First-principles data

According to r²SCAN+rVV10, monoclinic KGe$_2$Cl$_6$ (C2/m) has a permittivity at 633 nm (ε1) of 1.1 and a permittivity at 633 nm (ε2) of 0.12.

At the r²SCAN level, monoclinic intermetallic HfZr$_3$Pd$_4$ (Pm) shows a wavelength (dip in reflectance) of 410 nm and a reflectance (dip in reflectance) of 37 %.